Calculated properties

compound, symmetry, system, theory, remark, result
TaAu, P4/mmm, -, LDA+SOC, -, DOS near EF (about ±0.2 eV) 0.716 states/eV per atom
Mg3Y3RhAgZn, P-6, -, LAK, doubtful, DOS near EF (about ±0.2 eV) 0.704 states/eV per atom
NiAgCu2, P2/m, -1% biaxial strain in the (100) plane, HSE06, -, DOS near EF (about ±0.2 eV) 0.286 states/eV per atom; mean Fermi speed 9.051 10⁵ m/s
TiNi3, P63/mmc, -, r2SCAN, -, DOS near EF (about ±0.2 eV) 0.303 states/eV per atom; ΔE (vs. I4/mmm phase) -49.86 meV/atom